surface reaction CH₃OH* → CH₂OH* + H* on the (110) face of molybdenum with 1.1 preadsorbed C6H5CH3 per nm², surface cell area 1.75 nm² / RPBE//rev-vdW-DF2 / activation energy from the adsorbed reactant: 0.95 eV / reverse activation barrier from the separately adsorbed products: 1.01 eV
Ta(CH₃)₂(OH)Cl₂ + H₂O → Ta(CH₃)(OH)₂Cl₂ + CH₄ (gas-phase protonolysis) / transition-state theory with Eckart tunneling on PBE0-D3(BJ)//ωB97X-D3(BJ) (remark: the same calculation in ωB97M-V missed its lab check on rates) / log₁₀ of the rate coefficient in cm³ molecule⁻¹ s⁻¹ at 100 °C in the high-pressure limit: -17.9 / log₁₀ of the rate coefficient in cm³ molecule⁻¹ s⁻¹ at 200 °C in the high-pressure limit: -17.1 / log₁₀ of the rate coefficient in cm³ molecule⁻¹ s⁻¹ at 300 °C in the high-pressure limit: -16.5 / log₁₀ of the rate coefficient in cm³ molecule⁻¹ s⁻¹ at 400 °C in the high-pressure limit: -16.1